Calculated properties

DFT-PBE predicts that the (11-20) ordered In₀.₅Ga₀.₅Sb surface (space group P3m1, trigonal) (4.5 Å thick film) has an electron affinity of 3.71 eV.
DFT-PBEsol gives the (0 0 1) alpha-O₄Sr₂V surface (space group I4/mmm, tetragonal) (18.8 Å thick film) a work function of 1.84 eV.
DFT-PBEsol gives AuPd (space group P2/m, monoclinic) an a-axis lattice constant of 4.860 angstrom, a lattice constant b of 2.817 angstrom, a length of lattice vector c of 6.898 angstrom, a mass density of 16.00 g/cm³, an average nearest-neighbor distance ⟨dNN⟩ of 2.788 angstrom and a β angle of the conventional unit cell of 90.10 deg.
PBE+D3(BJ) gives a two-dimensional structure of BiCl₄Li (space group C2/m, monoclinic) (1-layer slab) an E_form of -1.31 eV per atom.
PET-OMat-S (machine-learned potential) gives Al₂GaInSSe₅ (space group Pm, monoclinic) a volume of 27.2 A^3/atom.
DFT-PBEsol gives the (0 0 1) MoSi₆W₂ surface (space group C222, orthorhombic) (19.8 Å thick film) an average nearest-neighbor distance ⟨dNN⟩ of 2.517 angstrom, a film thickness t from the outermost nuclear positions of 17.70 angstrom and a minimum atomic pair distance r_min of 2.429 angstrom.
HSE06@PBE predicts that ordered WSe₁.₅Te₀.₅ (space group Pmc2₁, orthorhombic) has a computed bandgap of 1.19 eV.
DFT-PBEsol gives a substitutional Ta impurity at the Nb site (Ta_Nb) in F₂NbS (space group P4/mmm, tetragonal) (Ta doping level: 12.5%) a density of electronic states g(E) within roughly 0.4 eV on either side of the Fermi level of 0.452 states/eV per atom.
r2SCAN+SOC predicts that BaSi₂ (barium disilicide) (space group P6/mmm, hexagonal) has a density of electronic states g(E) within roughly 0.2 eV on either side of the Fermi level of 0.564 states/eV per atom.
HSE06@PBE predicts that a two-dimensional structure of S₄Se₂Sn₃ (space group P-1, triclinic) (2-layer-thick film) has a computed bandgap of 1.93 eV.
DFT-PBEsol gives Al₄GaInN₆ (space group Cm, monoclinic) an electron effective mass m* of 0.26 m0.
DFT-PBE predicts that ordered GaP₀.₅Sb₀.₅ (space group Pmc2₁, orthorhombic) has a shear modulus (VRH average) of 36.64 GPa, a Hill-averaged Young's modulus of 90.45 GPa, a Poisson's ratio νH in the Hill approximation of 0.234, a HV (empirical estimate) of 5.533 GPa, a longitudinal wave speed cL in a polycrystal of 4.671 km s⁻¹ and an aggregate shear-wave velocity VS of 2.751 km s⁻¹.
r2SCAN+D4 predicts that Cd₂GaNa (space group F-43m, cubic) (remark: doubtful) has a density of electronic states g(E) within roughly 0.4 eV on either side of the Fermi level of 0.299 states/eV per atom.
DFT-PBEsol gives C₃Ta₂Ti (space group C2/m, monoclinic) an a-axis lattice constant of 13.55 angstrom, a lattice constant b of 3.110 angstrom, a length of lattice vector c of 6.214 angstrom, a mass density of 11.62 g/cm³, an average nearest-neighbor distance ⟨dNN⟩ of 2.177 angstrom and a β angle of the conventional unit cell of 103.3 deg.
DFT-PBEsol predicts that the (11-20) Al₃NiPt surface (space group P3m1, trigonal) (8.2 Å thick film) has a density of electronic states g(E) within roughly 0.2 eV on either side of the Fermi level of 0.342 states/eV per atom.
DFT-PBEsol predicts that the (11-20) trigonal lithium niobate surface (7.7 Å thick film) has a valence band maximum below the vacuum level of 7.20 eV.